DFT results

formula, system, method, remark, result
a-SiO₂ (4.1 OH/nm²), "bis(1-dimethylamino-2-propoxo)nickel adsorbed on a full inhibitor layer of (dimethylamino)trimethylsilane (bound by SiMe3(NMe2) + H* → SiC3H9* + C2H7N; 2.8 per nm²), less one molecule per cell,, 1.45 nm² supercell", r2SCAN+rVV10, one patch of a glass that a learned potential made; the slab has a lower form, shortest distance from the molecule's O to the surface's H 1.52 Å; height of the precursor's Ni above the undisturbed layer's top heavy atom 1.3 Å; net Bader charge of the adsorbed molecule 0.08 e
amorphous Si3N4 with 4.3 NH2 and 4.3 NH per nm², "Si(NCO)4 adsorbed, 1.16 nm² cell", r2SCAN+rVV10, one patch of a glass that a learned potential made; the slab has a lower form, shortest distance from the molecule's O to the surface's H 2.14 Å; net Bader charge of the adsorbed molecule -0.06 e
"amorphous Si2N2O with 1.7 NH2, 3.4 OH and 3.4 NH per nm²", "methoxo(methyl)bis(methylcyclopentadienyl)hafnium adsorbed, 1.18 nm² cell", r2SCAN+rVV10, one patch of a glass that a learned potential made; the slab has a lower form, shortest distance from the molecule's O to the surface's H 1.97 Å; net Bader charge of the adsorbed molecule 0.02 e
H-terminated 4H-SiC(0001) (one H per surface Si atom), "tricarbonyl(trimethylenemethane)ruthenium adsorbed, 0.98 nm² supercell", r2SCAN+rVV10, on the hexagonally stacked one of this polytype's two terraces, shortest distance from the molecule's O to the surface's H 2.75 Å; net Bader charge of the adsorbed molecule -0.02 e
hydroxyl-covered wurtzite ZnO(0001) (bridging OH coverage 5.6 nm⁻²), "tricarbonyl(trimethylenemethane)ruthenium adsorbed on a full inhibitor layer of (dimethylamino)trimethylsilane (bound by SiMe3(NMe2) + H* → SiC3H9* + C2H7N; 2.8 per nm²), less one molecule per cell,, 1.44 nm² supercell", r2SCAN+rVV10, the polar slab has an unscreened field, shortest distance from the molecule's O to the surface's H 2.29 Å; height of the precursor's Ru above the undisturbed layer's top heavy atom 0.9 Å; net Bader charge of the adsorbed molecule -0.04 e
θ-phase TaN(0001) capped by one monolayer of NH in the next N positions, "Mo(CO)6 adsorbed, 0.89 nm² supercell", r2SCAN+rVV10, -, shortest distance from the molecule's O to the surface's H 2.45 Å; net Bader charge of the adsorbed molecule -0.06 e
a-HfO₂ (6.7 OH/nm²), "H2O adsorbed on a full inhibitor layer of butyltrihydroxysilane (bound by Si(nBu)(OH)3 + OH* → SiC4H11O3* + H2O; 4.2 per nm²), 1.19 nm² supercell", r2SCAN+rVV10, one patch of a glass that a learned potential made; the reference surface relaxed to a lower form, shortest distance from the molecule's O to the surface's H 1.87 Å; shortest distance from the molecule's H to the surface's O 1.96 Å; net Bader charge of the adsorbed molecule 0.00 e
OH-terminated a-WO₃ (4.1 OH/nm²) as a model for tungsten native oxide, "MoO2Cl2 adsorbed on a full inhibitor layer of butylphosphonic acid (bound by BuPO3H2 + OH* → PC4H10O3* + H2O; 1.4 per nm²), less one molecule per cell,, 1.46 nm² supercell", r2SCAN+rVV10, one patch of a glass that a learned potential made, shortest distance from the molecule's O to the surface's H 1.75 Å; shortest distance from the molecule's O to an inhibitor's H 1.74 Å; shortest distance from the molecule's Mo to the surface's O 2.21 Å; height of the precursor's Mo above the undisturbed layer's top heavy atom -0.7 Å; net Bader charge of the adsorbed molecule -0.05 e